Computed values

r2SCAN+rVV10 run on Na3BaSr2Sb3 (space group Amm2) finished: formation energy per atom = -1.04 eV per atom
r2SCAN+rVV10 run on NpSr2S4 (space group Pbam, orthorhombic) finished: formation energy per atom = -2.20 eV per atom
r²SCAN run on SnNi14Ti (space group P4/mmm, tetragonal) finished: formation energy per atom = -0.10 eV per atom
r2SCAN+rVV10 run on SbS24I3 (space group R3m, rhombohedral) finished: formation energy per atom = -0.05 eV per atom
r²SCAN run on ZnAu2MgCa (space group I-4m2, tetragonal) finished: formation energy per atom = -0.61 eV per atom
r²SCAN run on Al3Fe8 (space group R-3m, rhombohedral) finished: formation energy per atom = -0.17 eV per atom
r²SCAN run on V3K5O10 (space group P4_12_12, tetragonal) finished: formation energy per atom = -2.50 eV per atom
r²SCAN run on Hf2Pt3Cu (space group P4mm) finished: formation energy per atom = -1.00 eV per atom
r²SCAN run on SrAu4Al2 (space group I4/mmm) finished: formation energy per atom = -0.55 eV per atom
r²SCAN run on BaCu2Zn (space group R-3m) finished: formation energy per atom = -0.13 eV per atom
r²SCAN run on La4AgSn8 (space group Pmm2) finished: formation energy per atom = -0.66 eV per atom
r2SCAN+rVV10 run on Rb2TlBi (space group P21/m) finished: formation energy per atom = -0.39 eV per atom
r²SCAN run on ordered Hf0.5Ti0.5Mn2 (space group R3m, rhombohedral) finished: formation energy per atom = -0.13 eV per atom
r2SCAN+rVV10 run on CeRbBr5 (space group C2/c, monoclinic) finished: formation energy per atom = -1.81 eV per atom
r2SCAN+rVV10 run on Bi2ZnSr (space group Pnma, orthorhombic) finished: formation energy per atom = -0.54 eV per atom
r²SCAN run on Rh5Mg3Si2 (space group P4/mbm, tetragonal) finished: formation energy per atom = -0.73 eV per atom
r²SCAN run on Pd7ScSr2P3 (space group I-4m2, tetragonal) finished: formation energy per atom = -0.95 eV per atom
r²SCAN run on Pt2HoSi2 (space group P4/nmm, tetragonal) finished: formation energy per atom = -1.16 eV per atom
r2SCAN+rVV10 run on ZrCuKTe2S (space group Cmcm, orthorhombic) finished: formation energy per atom = -1.11 eV per atom
r²SCAN run on Co2MgY2 (space group P4/mbm, tetragonal) finished: formation energy per atom = -0.05 eV per atom
r²SCAN run on IrBa3TlO6 (space group R-3c, rhombohedral) finished: formation energy per atom = -2.06 eV per atom
r2SCAN+U run on FeAcSbO6 (space group P-31c, trigonal) finished: formation energy per atom = -2.23 eV per atom
r²SCAN run on Rh4AlSi3 (space group R3) finished: formation energy per atom = -0.87 eV per atom
r²SCAN run on Ti10Ge3Sb3 (space group P-62m, hexagonal) finished: formation energy per atom = -0.62 eV per atom
r²SCAN run on AlIrFeNb (space group F-43m, cubic) finished: formation energy per atom = -0.56 eV per atom
r²SCAN run on Li3IrO4 (space group C2/m) finished: formation energy per atom = -1.66 eV per atom
r2SCAN+rVV10 run on TlSrPuCl6 (space group P-31c) finished: formation energy per atom = -2.29 eV per atom
r2SCAN+rVV10 run on Bi2BaTe4 (space group Cmcm, orthorhombic) finished: formation energy per atom = -0.74 eV per atom
r²SCAN run on Sc3Sn (space group P63/mmc) finished: formation energy per atom = -0.51 eV per atom
r2SCAN+rVV10 run on C6H13O3PSe (space group Cc, monoclinic) finished: formation energy per atom = -0.45 eV per atom
r2SCAN+rVV10 run on Rb5SbS4Br2 (space group Amm2, orthorhombic) finished: formation energy per atom = -1.33 eV per atom
r²SCAN run on AlCu2S3 (space group Imm2, orthorhombic) finished: formation energy per atom = -0.75 eV per atom